As2 Pd1 Zr1 (space group No. 129), (100) surface, 7.7 Å film | HSE06 hybrid DFT (remark: doubtful: it includes the strain energy of another functional's geometry) | surface energy per unit area 1.35 J m⁻²
Nb1 Ru5 Si4 (space group No. 123), (101) surface, 8.6 Å film | HSE06 hybrid DFT (remark: doubtful: it includes the strain energy of another functional's geometry) | surface energy per unit area 2.88 J m⁻²
Nb1 Ni3 (space group No. 194), (0001) surface, 8.5 Å film | PET-OMat-S (machine-learned potential) | surface energy per unit area 2.03 J m⁻²
Au3 Cu3 Ga1 (space group No. 176), (0001) surface, 4.5 Å film | r2SCAN meta-GGA | surface energy per unit area 0.91 J m⁻²
Np1 Pd3 (space group No. 194), (0001) surface, 16.5 Å film | DFT-LDA (remark: doubtful: it includes the strain energy of another functional's geometry) | surface energy per unit area 1.70 J m⁻²
C1 Nb1 V1 (space group No. 12), (010) surface, 7.5 Å film | r2SCAN+D3(BJ)-ATM (remark: doubtful: it includes the strain energy of another functional's geometry) | surface energy per unit area 3.34 J m⁻²
magnesium dicarbide (space group No. 136), (100) surface, 15.7 Å film | rev-vdW-DF2 (remark: doubtful: it includes the strain energy of another functional's geometry) | surface energy per unit area 1.27 J m⁻²
Mg4Pt5Al (space group P4/mmm), (101) surface, 8.6 Å film | PET-OMAD-S (machine-learned potential) | surface energy per unit area 1.82 J m⁻²
Mg1 Pd4 Pt1 (space group No. 65), (010) surface, 17.4 Å film | r2SCAN meta-GGA | surface energy per unit area 1.66 J m⁻²
Sc3Ru2Au (space group P4/mmm), (101) surface, 12.3 Å film | r2SCAN meta-GGA | surface energy per unit area 2.11 J m⁻²
Mo3 Nb1 V1 (space group No. 63), (010) surface, 15.6 Å film | r2SCAN+rVV10 | surface energy per unit area 3.50 J m⁻²
Ge1 Sc2 Te4 (space group No. 119), (100) surface, 8.8 Å film | r2SCAN meta-GGA | surface energy per unit area 0.30 J m⁻²
PaO2 (space group Fm-3m), (311) surface, 8.1 Å film | MS-PBEl (remark: doubtful: it includes the strain energy of another functional's geometry) | surface energy per unit area 1.64 J m⁻²
Al1 Ni4 Zn1 (space group No. 12), (100) surface, 15.3 Å film | DFT-LDA (remark: doubtful: it includes the strain energy of another functional's geometry) | surface energy per unit area 2.65 J m⁻²
Fe1 Ga1 Mn1 V1 (space group No. 216), (110) surface, 6.0 Å film | r2SCAN+rVV10 (remark: doubtful: it includes the strain energy of another functional's geometry) | surface energy per unit area 1.98 J m⁻²
Ga2 S1 Se2 (space group No. 8), (010) surface, 9.4 Å film | DFT-LDA (remark: doubtful: it includes the strain energy of another functional's geometry) | surface energy per unit area 0.55 J m⁻²